First-principles data

compound, case, method, remark, result
Rh thermal ALD on Rh(111) with RhH(PF3)4 as the precursor and CH3CH2OH as the co-reactant, "doses: 10 Pa for 2 s then 100 Pa for 10 s, with 5 s purges", a mean-field microkinetic model on optB88-vdW//rev-vdW-DF2 (worse than guessing on published processes), "this model missed its lab check; no growth of Rh, with solid C favoured; that may be false, as this functional puts deposition too far uphill; the precursor alone deposits more if its residues can form a compound; not yet steady", net Rh atom uptake per ALD cycle at 200 °C 0.022 atoms/nm²
"ABC-type thermal ALD process (A = Rh(CH2CHCH2)3, B = SiCl4, C = H2) for RhSi on Si-terminated RhSi(011) in the MnP structure (lattice constants b < a < c)", "doses: 10 Pa for 2 s then 100 Pa for 10 s then 100 Pa for 10 s, with 5 s purges", a mean-field microkinetic model on RPBE//rev-vdW-DF2 (worse than guessing on published processes), "this model missed its lab check; growth from the precursor alone may be false; the precursor already loosens a ligand as it lands; the model has no sink for the precursor's carbon, so any that stays limits growth; self-limited growth, off the film's composition; not yet steady", net Rh atom uptake per ALD cycle at 200 °C 0.30 atoms/nm²; net Si atom uptake per ALD cycle at 200 °C 0.00 atoms/nm²; net Rh atom uptake per ALD cycle at 300 °C 0.41 atoms/nm²; net Si atom uptake per ALD cycle at 300 °C 0.00 atoms/nm²